Simulation summary

Fe2Co3Ni3 [P-4m2], (001)-plane biaxial strain: +1%
functional: r2SCAN
calculated band gap: 0.00 eV

K4CdP2 [R-3m]
functional: PBEsol
calculated smallest direct gap: 0.961 eV